DFT results

LiVPtZn (space group F-43m)
functional: optB88-vdW
compression modulus: 142 GPa